Simulation summary

- Li2Cu2TeO6 (C2/m), neutral Xe interstitial, 33-atom cell: PBEsol+DMFT max. long-lived d moment (PM state) 0.859 μ_B, largest unscreened (instantaneous) d-shell local moment 0.942 μ_B